Calculated properties

Task: estimate the DFT-PBE result for the NiAg₂Cu₂Al₅(010) surface (space group Cm, #8) (8.2 Å thick film) (remark: doubtful).
Answer: density of states within about 0.2 eV of the Fermi level 0.330 states/eV per atom

Q: What does DFT-r2SCAN give for a (111)-oriented film of Zr₃Al (approximately 8 Å thick)?
A: The density of states within about 0.2 eV of the Fermi level is 1.687 states/eV per atom.

Task: estimate the optB88-vdW result for the NbRh(110) surface (space group P4/mmm, #123) (8.0 Å thick film).
Answer: density of states within about 0.2 eV of the Fermi level 1.180 states/eV per atom

Task: estimate the DFT-PBEsol result for MoPAs (space group Cmc21).
Answer: density of states within about 0.2 eV of the Fermi level 0.180 states/eV per atom

Task: estimate the DFT (LDA) result for fluorite-type cobalt disilicide.
Answer: density of states within about 0.2 eV of the Fermi level 0.339 states/eV per atom and mean Fermi velocity 7.570 10⁵ m/s

Task: estimate the PW91 result for the Au₃Cd₂(001) surface (space group C2/m, #12) (9.5 Å thick film) (remark: doubtful: the k-mesh, or the interpolation on it, may be too coarse).
Answer: density of states within about 0.2 eV of the Fermi level 0.312 states/eV per atom

Task: estimate the PW91 result for a (111) film of Mo (about 13 Å thick).
Answer: density of states within about 0.2 eV of the Fermi level 0.849 states/eV per atom

Q: What does LDA (VWN) give for an isolated sheet of Sc₂SeTe₂ (space group R3̄m, #166) (number of layers: 3)?
A: The density of states within about 0.2 eV of the Fermi level is 0.133 states/eV per atom.

Q: What does DFT-r2SCAN give for FeCoB₂ (space group Pmn2₁, #31)?
A: The density of states within about 0.2 eV of the Fermi level is 0.428 states/eV per atom, the spin polarisation near the Fermi level is -57.64 % and the largest spin moment on one atom is 1.665 μB.

Task: estimate the optB86b-vdW result for the LiHg₃(0001) surface (space group P6₃/mmc, #194) (7.1 Å thick film).
Answer: density of states within about 0.2 eV of the Fermi level 0.399 states/eV per atom

Q: What does DFT (LDA) give for the CaF2-type nickel disilicide(111) surface (15.6 Å thick film)?
A: The density of states within about 0.2 eV of the Fermi level is 0.315 states/eV per atom.

Task: estimate the SCAN result for gamma-TiCu (space group P4/nmm).
Answer: density of states within about 0.2 eV of the Fermi level 0.584 states/eV per atom and mean Fermi velocity 3.860 10⁵ m/s

Q: What does optB86b-vdW give for an isolated sheet of 1T-titanium diselenide (number of layers: 3)?
A: The density of states within about 0.2 eV of the Fermi level is 0.296 states/eV per atom.

Q: What does DFT (LDA) give for the (001) surface of FeB-type HfSi (space group Pnma) (10.4 Å film)?
A: The density of states within about 0.2 eV of the Fermi level is 0.626 states/eV per atom.

Task: estimate the DFT-r2SCAN result for the Ti₅Nb(010) surface (space group Cm, #8) (4.3 Å thick film).
Answer: density of states within about 0.2 eV of the Fermi level 1.479 states/eV per atom

Q: What does DFT-r2SCAN give for the NbCrGe(101̄0) surface (space group P6̄2m, #189) (17.4 Å thick film) (remark: doubtful)?
A: The density of states within about 0.2 eV of the Fermi level is 0.654 states/eV per atom.

Q: What does DFT (LDA) give for MnP-type NiSi (space group Pnma)?
A: The density of states within about 0.2 eV of the Fermi level is 0.290 states/eV per atom.

Q: What does optB88-vdW give for the orthorhombic platinum silicide(001) surface (space group Pnma, #62) (8.9 Å thick film)?
A: The density of states within about 0.2 eV of the Fermi level is 0.382 states/eV per atom.

Q: What does DFT-r2SCAN give for the C54 titanium digermanide(001) surface (13.1 Å thick film)?
A: The density of states within about 0.2 eV of the Fermi level is 0.640 states/eV per atom.

Q: What does DFT-r2SCAN give for the Au₅CuSn₆(101̄0) surface (space group P3̄m1, #164) (11.2 Å thick film)?
A: The density of states within about 0.2 eV of the Fermi level is 0.469 states/eV per atom.

Q: What does DFT-PBEsol give for the (101̄0) face of silicon carbide (SiC) (space group P6₃/mmc, #194) (9.9 Å thick film)?
A: The density of states within about 0.2 eV of the Fermi level is 0.409 states/eV per atom.

Q: What does DFT-PBE give for the (110) face of palladium (Pd) (4.1 Å thick film)?
A: The density of states within about 0.2 eV of the Fermi level is 2.651 states/eV per atom.

Task: estimate the DFT-r2SCAN result for the (111) surface of LaBi3 (space group Pm-3m) (11.6 Å film).
Answer: density of states within about 0.2 eV of the Fermi level 0.610 states/eV per atom

Task: estimate the DFT-PBE result for TiWMoNi (space group F-43m).
Answer: density of states within about 0.2 eV of the Fermi level 1.281 states/eV per atom, mean Fermi velocity 2.588 10⁵ m/s, shear modulus (Hill average) 71.48 GPa, Young's modulus (Hill average) 192.9 GPa, elastic constant C11 276.4 GPa and elastic constant C12 181.3 GPa